Computed values

Within r²SCAN, Er4 Ge6 Ir7 (space group Im-3m, No. 229) is found to have a n(Er 5d) per atom summed over filled states of 2.2, an Er 5d-band center vs. EF (occupied states) of -3.61 eV, a n(Ir 5d) per atom summed over filled states of 8.0, an Ir 5d-band center vs. EF (occupied states) of -3.05 eV, a n(Ge 4s) per atom summed over filled states of 1.3 and a Ge 4s-band center vs. EF (occupied states) of -9.51 eV. Within r²SCAN, CeCr2Al20 (space group Fd-3m) is found to have an electric field gradient (EFG) Vzz at cerium nuclei of 0.00 ×10²¹ V/m², an electric field gradient (EFG) Vzz at chromium nuclei of -1.95 ×10²¹ V/m², a chromium electric field gradient (EFG) asymmetry parameter of 0.00, an abs(CQ) for Cr of 7.08 MHz and a Cr NQR frequency ν_NQR (highest line) of 3.54 MHz. Within r²SCAN, Ba1 P1 Pt3 (space group P4/nmm, No. 129) is found to have an ε2^inter(0.5 eV) of 24, an ε2^inter(0.75 eV) of 30, an ε2^inter(1 eV) of 23, an ε2^inter(1.25 eV) of 23, an ε2^inter(1.5 eV) of 21 and an ε2^inter(2 eV) of 21. Within r2SCAN+rVV10, C26H24N2O6 (space group P-1, No. 2) is found to have an effective mass mn* for electrons 10° away from [110] of 3.3 m_e, an effective mass mn* for electrons 10° away from [101] of 8.8 m_e and an effective mass mn* for electrons 19° away from [1−1−1] of 14 m_e. Within r2SCAN+rVV10, Br5 Cl1 Cu6 (space group P3m1, No. 156) is found to have a conduction-band effective mass of 0.31 m_e. C14H10BrN3 (space group Cc, No. 9) was studied in r2SCAN+rVV10, where its Bader partial charge averaged over C sites equals 0.14 e, its Bader partial charge averaged over H sites equals 0.11 e, its Bader partial charge averaged over N sites equals -0.99 e and its Bader partial charge averaged over Br sites equals -0.11 e. C8H18Cu2I2N2 (space group P21/c, No. 14) was studied in r2SCAN+rVV10, where its formation energy equals -0.15 eV per atom. Sc8Ru2Ag (space group Imm2) was studied in r²SCAN, where its n(Sc 3d) per atom summed over filled states equals 1.9, its Sc 3d-band center vs. EF (occupied states) equals -1.36 eV, its n(Ru 4d) per atom summed over filled states equals 7.6, its Ru 4d-band center vs. EF (occupied states) equals -2.15 eV, its n(Ag 4d) per atom summed over filled states equals 9.7 and its Ag 4d-band center vs. EF (occupied states) equals -5.39 eV. Within r²SCAN, Cu1 P1 Zr1 (space group P-6m2, No. 187) is found to have a ħω_p (intraband, unscreened) of 2.13 eV, a lowest plasmon energy of 18.39 eV, a solar-weighted absorptance of an optically thick sample of 46 %, a luminous transmittance T_lum for a 10 nm thin film of 25 %, a width of the hyperbolic region of 0.00 eV and an average interband ε₂ between 800 and 2500 nm of 38. Within r²SCAN, Ca1 Mg1 Ni1 (space group Pnma, No. 62) is found to have a Bader partial charge averaged over Ca sites of 1.26 e, a Bader partial charge averaged over Mg sites of 1.22 e and a Bader partial charge averaged over Ni sites of -2.48 e. Ca2 Ga1 N1 Sn1 (space group P21/m, No. 11) was studied in r²SCAN, where its real permittivity ε′ at 633 nm equals 9.5 and its Im(ε) at 633 nm equals 9.8. Within r²SCAN, Si1 Sn1 Sr2 Zn2 (space group P-6m2, No. 187) is found to have a n(Si 3p) per atom summed over filled states of 4.2 and a Si 3p-band center vs. EF (occupied states) of -2.20 eV.